First-principles data

When a nitrogen-site vacancy paired with carbon replacing silicon in beta-silicon nitride (charge -2, spin 1/2, on the N site with 3 Si at a mean 1.74 Å, about C1 symmetry, nucleus: N with 2 Si at 1.62 Å, 2.71 Å from the atom with the most spin) is calculated with r2SCAN on HSE06 geometries (remark: in a test radical the isotropic part was over 25% off the all-electron value), the ¹⁴N isotropic hyperfine coupling constant is 9.86 MHz and the ¹⁴N anisotropic hyperfine constant b (A∥ = a + 2b) is 1.02 MHz.

When manganese replacing gallium in wurtzite gallium nitride (charge 0, spin 2, about C3v symmetry, nucleus: N with 4 Ga at 1.94 to 1.95 Å, 4.92 Å from the atom with the most spin, mean of 6 alike) is calculated with HSE06, the ¹⁴N isotropic hyperfine coupling constant is 0.57 MHz, the ¹⁴N anisotropic hyperfine constant b (A∥ = a + 2b) is 0.11 MHz, the quadrupolar coupling constant CQ for nitrogen-14 is -0.14 MHz, the nuclear quadrupole coupling asymmetry η is 0.49, the integrated spin magnetization in the atom's Voronoi volume is 0.005 electrons and the spin-up minus spin-down s occupation in the atom's PAW sphere is 0.001 electrons.